Computed values

1. polar orthorhombic (Pca21) Hf0.5Zr0.5O2 with Ge on 6.25% of the cation sites, (001) film at -2% biaxial strain, one quasi-random Hf15Zr15Ge2O64 cell, uniform polarization reversal with the polar and spacer layers swapping roles: HSE06 on r2SCAN+rVV10 geometries (remark: not checked against measurements) ΔEsw (switching barrier) 38.1 meV per formula unit
2. Ti3B4 (Immm, No. 71), crystal structure from r²SCAN, cell edges a, b, c in order of increasing length: GGA-PBEsol Sharvin conductance per unit area through the (111) plane 0.618 ×10¹⁵ S/m²
3. the gas-phase reaction AlMe2(SiH3) → AlMe(SiH3) + Me: CCSD(T)//PBE0-D3(BJ) (remark: not checked against measurements) reaction enthalpy for bond cleavage at 298 K 335.9 kJ/mol
4. zinc-blende SiC, Mn on the Si site, ground-state structure at each charge state q: HSE (remark: not checked against measurements) relaxation volume in charge state 0 3.0 Å^3, lower bound over defect orientations of the formation energy change per unit tensile biaxial strain in the (001) plane, defect charge 0 -100 meV/%, upper bound over defect orientations of the formation energy change per unit tensile biaxial strain in the (001) plane, defect charge 0 26 meV/%, rate of change of the formation energy with uniaxial-stress tensile strain along [110], q = 0, lowest value over orientations -53 meV/%, dE_f/dε for uniaxial stress ∥ [110] (ε > 0 in tension, q = 0, max. over orientations) 14 meV/%
5. N on O's site in amorphous In-Zn oxide (In:Zn = 1:1), at an O site originally bonded to Zn at 1.93 Å, Zn at 1.95 Å, In at 2.05 Å, Zn at 2.18 Å, Fermi level at the conduction band minimum, against ½N2 and ½O2: HISS (remark: a learned potential made the glass; not checked against measurements, and a related check on crystals missed; one site in one model) energy of formation for charge state +1 5.58 eV, energy of formation for charge state -1 4.25 eV
6. *CH3CH2CH2 → *CH3CHCH2 + *H over W(110): rev-vdW-DF2 length of the breaking C-H bond in the transition state 1.52 Å, ν‡ (magnitude of the imaginary frequency, fixed slab) 960 cm-1, q_ads(TS), net Bader charge -0.67 e, ZPE(TS) − ZPE(reactant state) -0.13 eV
7. anti-CdI2-type Ti2O, r2SCAN-relaxed structure: r2SCAN + Boltzmann transport with a constant mean free path (remark: not checked against measurements) three-axis-averaged transverse orbital Δρ/ρ(0) at Bℓ = 100 T nm (ℓ the mean free path) 0.66 %, three-axis-averaged transverse orbital Δρ/ρ(0) at Bℓ = 1000 T nm (ℓ the mean free path) 21 %, longitudinal orbital magnetoresistance Δρ/ρ at Bℓ = 100 T nm, averaged over three axes 0.38 %, longitudinal orbital magnetoresistance Δρ/ρ at Bℓ = 1000 T nm, averaged over three axes 10 %
8. gas-phase dissociative ionization e⁻ + SrMe → Sr⁺ + CH3 + 2 e⁻: ωB97M-V//ωB97X-D3(BJ) (remark: not checked against measurements) minimum energy thermochemically required for the reaction at 0 K 7.10 eV
9. Si0.5Ge0.5(100)-(2×1), with one Cl on each dimer atom, after replacing 6.5 Cl per nm² by F, removal of one surface atom as SiF3(g), 1.23 nm² surface cell: r2SCAN+rVV10 (remark: not checked against measurements; a rebuilt layer, which a real surface needn't reach; an upper bound; one random arrangement of the alloy) removal energy of the most easily removed site found, with surface species providing any ligands 3.03 eV
10. 4-layer stack of WSi2N4 in AbBcBbA BcCaCcB AbBcBbA BcCaCcB stacking, anion positions in capital letters, lowest atomic plane first: r2SCAN+rVV10 (remark: not checked against measurements) interlayer adhesion energy per interface 27.65 meV Å⁻², potential step ΔV (upper minus lower vacuum) 132.0 mV, 2D polarization Pz (+z upward, normal to the layers) 1.169 pC/m
11. rutile TiO2 with 2 Ti replaced by Sc and 1 oxygen vacancy in a supercell of 8 formula units, lowest arrangement found, (110) film clamped to the lattice of IrO2, space group Imm2: GGA-PBEsol (remark: not checked against measurements; for one orientation of the dopants) min. optical phonon freq. at Γ (23 atoms/cell, no NAC) 77 cm-1, ω_max(Γ) (optical modes, 23-atom cell, no LO-TO splitting) 842 cm-1
12. Ni adatom on a freestanding 1T-phase PtSe2 monolayer: HSE (remark: such values missed their lab check) (0/-1) level relative to the valence band maximum 1.62 eV, (0/-1) level's depth below the conduction band minimum 0.36 eV, ε(0/-1) vs. vacuum -4.51 eV